- Al(CH3)2F adsorbed on the W(110) surface: detailed balance with unit sticking on optB88-vdW//rev-vdW-DF2 (remark: the same calculation in rev-vdW-DF2 missed its lab check on binding energies; a bond is so stretched that an adsorbate may be little more than its pieces; some starts fell apart, so it may be short-lived) lg(k_des/s⁻¹) at T = 200 °C 0.1, lg(k_des/s⁻¹) at T = 300 °C 3.3, lg(k_des/s⁻¹) at T = 400 °C 5.6
- AlH2(N(CH3)2) adsorbed on Al-terminated γ-TiAl(110): detailed balance with unit sticking on optB88-vdW//rev-vdW-DF2 (remark: the same calculation in rev-vdW-DF2 missed its lab check on binding energies) lg(k_des/s⁻¹) at T = 200 °C -5.2, lg(k_des/s⁻¹) at T = 300 °C -1.2, lg(k_des/s⁻¹) at T = 400 °C 1.6
- Rh(acac)(cod) adsorbed on Rh(211), acac: acetylacetonate, cod: 1,5-cyclooctadiene: detailed balance with unit sticking on optB88-vdW//rev-vdW-DF2 (remark: the same calculation in rev-vdW-DF2 missed its lab check on binding energies) lg(k_des/s⁻¹) at T = 200 °C -12.7, lg(k_des/s⁻¹) at T = 300 °C -7.1, lg(k_des/s⁻¹) at T = 400 °C -3.1
- O2 adsorbed on the Al/Sc-terminated Al3Sc(111) surface: detailed balance with unit sticking on RPBE//rev-vdW-DF2 (remark: the same calculation in rev-vdW-DF2 missed its lab check on binding energies; some starts fell apart, so it may be short-lived) lg(k_des/s⁻¹) at T = 200 °C -13.8, lg(k_des/s⁻¹) at T = 300 °C -8.5, lg(k_des/s⁻¹) at T = 400 °C -4.9
- CH3CH(CH3)OH adsorbed on the Co(0001) surface: detailed balance with unit sticking on rev-vdW-DF2 (remark: this method missed its lab check on binding energies) lg(k_des/s⁻¹) at T = 200 °C 9.6, lg(k_des/s⁻¹) at T = 300 °C 10.7, lg(k_des/s⁻¹) at T = 400 °C 11.5
- MoOI adsorbate on the Si termination of hexagonal MoSi2(10-11): detailed balance with unit sticking on RPBE//rev-vdW-DF2 (remark: the same calculation in rev-vdW-DF2 missed its lab check on binding energies) lg(k_des/s⁻¹) at T = 200 °C -23.4, lg(k_des/s⁻¹) at T = 300 °C -16.0, lg(k_des/s⁻¹) at T = 400 °C -10.9
- AlI3 adsorbed on Al-terminated Al3Ti(110): detailed balance with unit sticking on rev-vdW-DF2 (remark: this method missed its lab check on binding energies; some starts fell apart, so it may be short-lived) lg(k_des/s⁻¹) at T = 200 °C -8.1, lg(k_des/s⁻¹) at T = 300 °C -3.8, lg(k_des/s⁻¹) at T = 400 °C -0.8
- CH3CH2CH2CH3(ads) on HfSi(210) (Si-term., b < c < a): detailed balance with unit sticking on optB88-vdW//rev-vdW-DF2 (remark: the same calculation in rev-vdW-DF2 missed its lab check on binding energies) lg(k_des/s⁻¹) at T = 200 °C 9.9, lg(k_des/s⁻¹) at T = 300 °C 10.9, lg(k_des/s⁻¹) at T = 400 °C 11.5
- CO adsorbed on the Pt(111) surface: detailed balance with unit sticking on RPBE//rev-vdW-DF2 (remark: the same calculation in rev-vdW-DF2 missed its lab check on binding energies) lg(k_des/s⁻¹) at T = 200 °C 1.8, lg(k_des/s⁻¹) at T = 300 °C 4.2, lg(k_des/s⁻¹) at T = 400 °C 6.0
- SiHBr3 adsorbed on Si-terminated TiSi(210) (axes b < c < a): detailed balance with unit sticking on RPBE//rev-vdW-DF2 (remark: the same calculation in rev-vdW-DF2 missed its lab check on binding energies; some starts fell apart, so it may be short-lived) lg(k_des/s⁻¹) at T = 200 °C 12.5, lg(k_des/s⁻¹) at T = 300 °C 13.2, lg(k_des/s⁻¹) at T = 400 °C 13.7
- (CH3)2NNH2 adsorbed on the Ni(111) surface: detailed balance with unit sticking on r²SCAN+rVV10//rev-vdW-DF2 (remark: the same calculation in rev-vdW-DF2 missed its lab check on binding energies) lg(k_des/s⁻¹) at T = 200 °C 1.2, lg(k_des/s⁻¹) at T = 300 °C 4.0, lg(k_des/s⁻¹) at T = 400 °C 6.0
- Si2H6 adsorbed on the Cu(111) surface: detailed balance with unit sticking on r²SCAN+rVV10//rev-vdW-DF2 (remark: the same calculation in rev-vdW-DF2 missed its lab check on binding energies; an adsorbate has partly split) lg(k_des/s⁻¹) at T = 200 °C 0.7, lg(k_des/s⁻¹) at T = 300 °C 3.4, lg(k_des/s⁻¹) at T = 400 °C 5.4
- SiH3OH(ads) on Mo3Si(110) with Si termination: detailed balance with unit sticking on RPBE//rev-vdW-DF2 (remark: the same calculation in rev-vdW-DF2 missed its lab check on binding energies) lg(k_des/s⁻¹) at T = 200 °C 7.8, lg(k_des/s⁻¹) at T = 300 °C 9.5, lg(k_des/s⁻¹) at T = 400 °C 10.7
- Si-terminated PtSi(011) slab (axes b < a < c) carrying adsorbed CH3OH: detailed balance with unit sticking on optB88-vdW//rev-vdW-DF2 (remark: the same calculation in rev-vdW-DF2 missed its lab check on binding energies) lg(k_des/s⁻¹) at T = 200 °C 8.4, lg(k_des/s⁻¹) at T = 300 °C 9.7, lg(k_des/s⁻¹) at T = 400 °C 10.6
- SiCl3N(C(CH3)(NCH(CH3)2))(CH(CH3)2) adsorbed on the mixed Ni/Si termination of NiSi(111): detailed balance with unit sticking on r²SCAN+rVV10//rev-vdW-DF2 (remark: the same calculation in rev-vdW-DF2 missed its lab check on binding energies; a lower, chelated state may have been missed) lg(k_des/s⁻¹) at T = 200 °C 7.3, lg(k_des/s⁻¹) at T = 300 °C 9.5, lg(k_des/s⁻¹) at T = 400 °C 11.0
- SiClF3 adsorbed on Si-terminated ZrSi2(021) (axes c < a < b): detailed balance with unit sticking on optB88-vdW//rev-vdW-DF2 (remark: the same calculation in rev-vdW-DF2 missed its lab check on binding energies) lg(k_des/s⁻¹) at T = 200 °C 12.7, lg(k_des/s⁻¹) at T = 300 °C 13.1, lg(k_des/s⁻¹) at T = 400 °C 13.4
- Al(acac)I2 adspecies on the (110) surface of Al/Ir-terminated IrAl, acac: acetylacetonate: detailed balance with unit sticking on rev-vdW-DF2 (remark: this method missed its lab check on binding energies; some starts fell apart, so it may be short-lived) lg(k_des/s⁻¹) at T = 200 °C -5.3, lg(k_des/s⁻¹) at T = 300 °C -0.8, lg(k_des/s⁻¹) at T = 400 °C 2.3
- SiF4 adsorbed on the Ir(111) surface: detailed balance with unit sticking on optB88-vdW//rev-vdW-DF2 (remark: the same calculation in rev-vdW-DF2 missed its lab check on binding energies) lg(k_des/s⁻¹) at T = 200 °C 12.1, lg(k_des/s⁻¹) at T = 300 °C 12.5, lg(k_des/s⁻¹) at T = 400 °C 12.7
- RuO2 adsorbed on the Ru(10-15) surface: detailed balance with unit sticking on optB88-vdW//rev-vdW-DF2 (remark: the same calculation in rev-vdW-DF2 missed its lab check on binding energies) lg(k_des/s⁻¹) at T = 200 °C -49.9, lg(k_des/s⁻¹) at T = 300 °C -38.1, lg(k_des/s⁻¹) at T = 400 °C -29.9
- MoO2Cl2 adsorbed on the Mo(111) surface: detailed balance with unit sticking on rev-vdW-DF2 (remark: this method missed its lab check on binding energies; some starts fell apart, so it may be short-lived) lg(k_des/s⁻¹) at T = 200 °C -46.4, lg(k_des/s⁻¹) at T = 300 °C -35.1, lg(k_des/s⁻¹) at T = 400 °C -27.2
- c-[CH(SiI3)CHCHCHCH] adsorbed on CoSi2(111) with Si termination: detailed balance with unit sticking on optB88-vdW//rev-vdW-DF2 (remark: the same calculation in rev-vdW-DF2 missed its lab check on binding energies) lg(k_des/s⁻¹) at T = 200 °C 7.4, lg(k_des/s⁻¹) at T = 300 °C 9.5, lg(k_des/s⁻¹) at T = 400 °C 11.0
- AlH3 adsorbed on the Al/Rh-terminated RhAl(110) surface: detailed balance with unit sticking on r²SCAN+rVV10//rev-vdW-DF2 (remark: the same calculation in rev-vdW-DF2 missed its lab check on binding energies) lg(k_des/s⁻¹) at T = 200 °C -23.3, lg(k_des/s⁻¹) at T = 300 °C -16.6, lg(k_des/s⁻¹) at T = 400 °C -11.9
- SiHF3 adsorbed on Si-terminated C54-TiSi2(111): detailed balance with unit sticking on r²SCAN+rVV10//rev-vdW-DF2 (remark: the same calculation in rev-vdW-DF2 missed its lab check on binding energies; a pose with a barely broken bond is lower; some starts fell apart, so it may be short-lived) lg(k_des/s⁻¹) at T = 200 °C 13.4, lg(k_des/s⁻¹) at T = 300 °C 13.6, lg(k_des/s⁻¹) at T = 400 °C 13.7
- cyclo-CH2CH2CH2CH2CH2/TiN(100) (N/Ti termination): detailed balance with unit sticking on rev-vdW-DF2 (remark: this method missed its lab check on binding energies) lg(k_des/s⁻¹) at T = 200 °C 11.5, lg(k_des/s⁻¹) at T = 300 °C 12.2, lg(k_des/s⁻¹) at T = 400 °C 12.6